DFT results

Calculations on the reaction MeSH → SMe* + H* (by S-H scission, opening one of the surface's Si-O bonds; MeSH = methanethiol) on SiOCH, modeled as methylated amorphous SiO2 with 2.8 Si-CH3 and 1.4 OH per nm² (1.45 nm² surface unit cell, gas-phase pressure of 10 Pa) with transition-state theory on optB88-vdW//r²SCAN+rVV10 (remark: r2SCAN+rVV10 missed its lab check on sticking probabilities; one patch of a glass that a learned potential made; the product can fall back, so it assumes a further step that takes 1 s; the slab may have a lower form) yield a log10 of the net rate per site in s⁻¹ at 150 °C, ignoring competing reactions of -11.9, a log10 of the net rate per site in s⁻¹ at 250 °C, ignoring competing reactions of -12.1, a log10 of the net rate per site in s⁻¹ at 350 °C, ignoring competing reactions of -12.3 and a log10 of the net rate per site in s⁻¹ at 450 °C, ignoring competing reactions of -12.4.